zinc-blende InP (F-43m), point defect O_P, -1 charge state, 1 × 10²⁰ defects per cm³, excluding phonon scattering by free carriers by HSE06 (partly with r²SCAN force constants) + T-matrix and Boltzmann transport (remark: the same calculation in r2SCAN missed its lab check on dopants that give free carriers; the defect's scattering is probably a little low; from a small supercell, whose images affect the defect strongly) → average phonon-defect scattering rate at 0.5 THz due to force-constant changes only 0.092 ns⁻¹, average phonon-defect scattering rate at 1 THz due to force-constant changes only 2.5 ns⁻¹, average phonon-defect scattering rate at 1.5 THz due to force-constant changes only 83 ns⁻¹, average phonon-defect scattering rate at 2 THz due to force-constant changes only 67 ns⁻¹, average phonon-defect scattering rate at 3 THz due to force-constant changes only 55 ns⁻¹
the gas-phase dissociative electron attachment e⁻ + GeHMeCl2 → GeHMeCl⁻ + Cl by r²SCAN-D4//ωB97X-D3(BJ) (remark: not checked against measurements) → thermochemical threshold Eth(0 K) 2.10 eV
gas-phase electron-impact dissociative ionization e + SbHCl → SbCl⁺ + H + 2e by PBE0-D3(BJ)//ωB97X-D3(BJ) (remark: not checked against measurements) → thermochemical threshold Eth(0 K) 10.87 eV
single Ga interstitial in bond-switching amorphous SiO2 of ordinary density, average of the lowest-energy sites of the cells by PBEsol on r²SCAN geometries (remark: not checked against measurements; the glass is a bond-switching model) → E(+/0) - E_VBM 4.55 eV
clean Ge(100) p(2×2) with asymmetric dimers, etch step (*Ge)2(*GeF)GeF → the surface without it + GeF2(g) (GeF2 leaving, with its neighbour's F; once the site has reacted with 1 F2), 1.28 nm² supercell by RPBE//r²SCAN+rVV10 (remark: r2SCAN+rVV10 missed its lab check on barriers; a lower path may exist; for the first to leave a perfect terrace; it's only for a move to another site; the saddle may be that of another motion) → overall barrier height with desorption, max(Ej − Ei) for state j after state i 1.97 eV
amorphous InGaZnO4 (cooled at 270 K/ps), In atom (bonded to 6 O; 3.47 Å from the defect) at interstitial H (charge +1; as a hydroxyl; nearest metals Ga at 2.3 Å, Zn at 2.5 Å, Zn at 2.7 Å, In at 2.8 Å and In at 3.5 Å) by r2SCAN meta-GGA (remark: not checked against measurements; a learned potential made the glass; includes a lasting rearrangement of the glass; without the cell's charged background, about 0.2 eV higher per unit of positive charge; with the core hole its sign may differ) → In 1s XPS binding energy shift (initial-state approximation) referenced to the mean of all In sites in the defect-free film -0.67 eV, In 1s binding energy shift in the initial-state approximation, relative to the same atom without the defect 0.26 eV
the aqueous cleavage of the Mo-O bond of MoO2(OH)-OMoO2OH (a cluster model of MoO3) by acid hydrolysis with H3O⁺, 3 further explicit waters, etchant at 1 mol/L, hydrolysis by ωB97M-V/SMD//B3LYP-D4 (remark: this method missed its lab check; the change with temperature is unreliable; rough, as its top isn't a saddle; probably too high, as the hydronium must stay beside the bond; the metal has fewer neighbors than in many solids, so may react far more easily than its film; the metal may hold too few waters; ωB97M-V's barriers on metals are below measured ones; forms with a further bridge, which can be much lower, were left out) → effective activation Gibbs energy at 80 °C (maximum rise above the lowest preceding minimum, reactants included) 72.4 kJ mol⁻¹, log10 k (Eyring, per bond, k in s⁻¹, 80 °C, 1 M etchant) 2.2, effective activation Gibbs energy at 160 °C (maximum rise above the lowest preceding minimum, reactants included) 90.7 kJ mol⁻¹, log10 k (Eyring, per bond, k in s⁻¹, 160 °C, 1 M etchant) 2.0
gaseous WO2(OH)2 by PBE0-D3(BJ) → permanent electric dipole moment 3.03 D, E_HOMO -8.99 eV, calculated HOMO/LUMO gap, ΔEH-L 7.45 eV, ZPE 87.0 kJ mol⁻¹, standard entropy S° at 298 K 343 J/(mol K), wavenumber of the strongest IR-active mode in the harmonic approximation 3913 cm⁻¹
gas-phase dissociation GaMe2(NH2) → GaMe(NH2) + CH3 by r²SCAN-D4//ωB97X-D3(BJ) (remark: not checked against measurements) → bond dissociation energy (BDE) at 0 K 3.02 eV
ZnO(0001) (wurtzite, hydroxylated, bridging OH 5.6/nm²), reaction O-H* + Hf(NMe2)4 → O-Hf(NMe2)3* + HNMe2 (Hf(NMe2)4 = tetrakis(dimethylamido)hafnium), in-plane cell area 1.08 nm², pressure of the gas 10 Pa by transition-state theory on r²SCAN+rVV10 (remark: this method missed its lab check on sticking probabilities; crowded by its periodic images; the polar slab has an unscreened field) → log10 of the rate constant of the reverse reaction in s⁻¹ at 250 °C 6.4, log10 of the reactive sticking coefficient at 250 °C 0.0
gas-phase reaction CHCCHO → CHCCO + H by a collision-limit estimate on CCSD(T)//PBE0-D3(BJ) with Lindemann falloff (remark: not checked against measurements) → log10(k_max / s⁻¹) at 300 °C in 100 Pa N2, with k_max an upper bound on the rate constant -18.5
alpha-GaN, point defect Cr_Ga, global-minimum configuration found for each charge state by HSEsol (remark: not checked against measurements) → V_rel (q = -1, EF = VBM) 4.0 Å3, trace of the relaxation volume tensor for q = -1, EF at the CBM -1.9 Å3, strain derivative of the defect formation energy, dE_f/dε, for biaxial tension in the (001) plane, q = -1, EF at the VBM -87 meV/%, dE_f/dε (uniaxial stress ∥ [100], tensile ε > 0, q = -1, EF = E_VBM) -29 meV/%
isolated neutral Zn–Pd diatomic system, lowest-energy electronic state found by scalar-relativistic r²SCAN → splitting between the two lowest-energy electron configurations found (R = 1 Å) 0.20 eV, splitting between the two lowest-energy electron configurations found (R = 1.1 Å) 0.52 eV, splitting between the two lowest-energy electron configurations found (R = 1.2 Å) 0.57 eV, splitting between the two lowest-energy electron configurations found (R = 1.3 Å) 0.93 eV
isolated neutral As–Lu diatomic system, lowest-energy spin-unrestricted solution found by scalar-relativistic CCSD(T) (remark: unlike r2SCAN's) → net unpaired electron count at an internuclear distance of 1.2 Å 0.00
clean (0001) facet of Ru, reaction Hf(NEtMe)4 → C12H31HfN4* + H* (by C-H scission; Hf(NEtMe)4 = tetrakis(ethylmethylamido)hafnium) at a full inhibitor layer of acetic acid (bound by AcOH → C2H3O2* + ½ H2; 7.6 per nm²), less one molecule per cell,, surface cell area 1.57 nm² by r²SCAN+rVV10 (remark: not checked against measurements) → ETS − E(separated reactants) 0.33 eV, activation energy from the adsorbed state 1.08 eV, transition-state energy difference between the inhibited and uninhibited surfaces (inhibited − uninhibited, each at its best site) 3.79 eV, reaction energy to the adsorbed products, relative to the separated reactants 0.22 eV
O vacancy next to 2 substitutional N on 2 neighboring O sites, near the interface of amorphous Al2O3 on amorphous InGaZnO4, 0.4 Å from interface 2 on the amorphous Al2O3 side by HISS (remark: one site in one model; shallow levels aren't counted; a nearby site is lower; a lower state of another sort isn't counted; the defect moves or rebonds away from this site; includes a wider rearrangement of the stack) → stable charge state q at EF = EV (amorphous InGaZnO4) 4 e, stable defect charge for the Fermi level at the bottom of the conduction band of amorphous InGaZnO4 0.00 e
amorphous In-Ga-Zn-O (In:Ga:Zn = 2:1:2), Zn atom (bonded to 4 O; 3.46 Å from the defect) at interstitial H (charge -1; as H on metal; nearest metals Zn at 1.6 Å, Ga at 1.8 Å, In at 3.0 Å, Zn at 3.5 Å and In at 3.5 Å) by r2SCAN meta-GGA (remark: not checked against measurements; a learned potential made the glass; usually not the lowest form at this charge; includes a lasting rearrangement of the glass; without the cell's charged background, about 0.2 eV higher per unit of positive charge; with the core hole its sign may differ) → Zn 1s XPS binding energy shift (initial-state approximation) referenced to the mean of all Zn sites in the defect-free film 0.40 eV, Zn 1s binding energy shift in the initial-state approximation, relative to the same atom without the defect -0.01 eV
CH3N(CH3)CHCHN(CH3)CH3 adsorbed on Co(0001) by detailed balance with unit sticking on rev-vdW-DF2 (remark: this method missed its lab check on binding energies) → log10 of the rate constant for desorption in s⁻¹ at 200 °C -0.9, log10 of the rate constant for desorption in s⁻¹ at 300 °C 2.7, log10 of the rate constant for desorption in s⁻¹ at 400 °C 5.2
Ga2O3 (C2/m), β-gallia type, b < c < a setting, β = 104°, biaxially strained with εxx = εyy ≥ 0 and σzz = 0, z normal to (100) by r2SCAN meta-GGA → through-thickness strain at 0.8% equibiaxial strain -0.9 %, through-thickness strain at 2% equibiaxial strain -2.4 %, through-thickness strain at 4% equibiaxial strain -4.7 %, through-thickness strain at 6% equibiaxial strain -6.9 %
CH3CH2O adsorbed on Rh(111) already carrying 6.0 Cl adatoms per square nanometre, supercell area of 1.01 nm² by r²SCAN+rVV10//rev-vdW-DF2 (remark: the same calculation in rev-vdW-DF2 missed its lab check on clean surfaces; the slab's lower magnetic state isn't used) → E_f [CH4(g)/H2O(g)/H2(g) reference] 1.63 eV, change in adsorption energy relative to the clean surface (positive = weaker binding) 0.44 eV
C-doped GaAs (F-43m, 6.9×10²⁰ cm⁻³, 3.12% of As sites substituted), neutral dopants in a periodic supercell, undoped r2SCAN lattice parameters, without SOC by r2SCAN meta-GGA (remark: not checked against measurements) → v_doped/v_undoped (band velocity at the Fermi surface, supercell folding corrected) 0.97, retained spectral weight (unfolded band, Fermi surface) 96 %, fraction of the band's weight on carbon at the Fermi surface 1.4 %, projection of the pristine host band onto the atom the dopant replaces, at the Fermi surface 2.3 %
antipolar orthorhombic (Pbca) ZrO2 with Mg on 3.12% of the cation sites and compensating vacancies on 1.56% of the O sites, clamped to the polar phase's (111) plane at 0% biaxial strain, in its own lowest orientation, one quasi-random Zr31MgO63 cell by DFT-LDA (remark: not checked against measurements) → shortest lattice parameter of the pseudocubic cell 4.998 Å, middle pseudocubic lattice parameter 5.040 Å, longest pseudocubic lattice parameter 5.211 Å
a 5-layer stack of BN in Ab Ba Ac Ca Ac stacking, sites lettered from the bottom, anions in capitals by DFT-LDA (remark: not checked against measurements) → VBM relative to the vacuum level above -5.983 eV, EC − E_vac,top -2.025 eV
BAs (F-43m), Se solute atom at an As lattice site, coherent TB on (111),, rotation-type twin, total supercell charge +1 by r²SCAN (VASP) (remark: not checked against measurements; uncertain by about 0.005 eV from the potential step across the fault) → dopant segregation energy at the site closest to the fault plane, taken from the side of the polar fault with the lower dopant energy, negative values meaning segregation is favored 0.014 eV, dopant segregation energy at the most favorable site near the fault, taken from the side of the polar fault with the lower dopant energy, negative values meaning segregation is favored -0.003 eV